Na$_{3}$Mn$_{2}$SbO$_{6}$ [C2/m]
functional: r2SCAN+U
electron band mass: 0.40 mₑ

Zn$_{4}$MnTe$_{5}$ [Cm]
functional: r2SCAN+rVV10
electron band mass: 1.40 mₑ

Nd2Mo2O7 [I41/a]
functional: r2SCAN+U
electron band mass: 1.70 mₑ

KTl$_{5}$Cl$_{6}$ [C2/m]
functional: r2SCAN+rVV10
electron band mass: 0.44 mₑ

Sr3Se2I2 [C2/m]
functional: r2SCAN+rVV10
electron band mass: 0.53 mₑ

Rb$_{2}$SOF$_{4}$ [Cmcm]
functional: r²SCAN
electron band mass: 3.00 mₑ

AlCrO$_{2}$Cl$_{2}$ [Pmm2]
functional: r2SCAN+U+rVV10
electron band mass: 3.40 mₑ

CoMn$_{2}$Ti$_{3}$(PO$_{4}$)$_{6}$ [P1]
functional: r2SCAN+U
electron band mass: 41.00 mₑ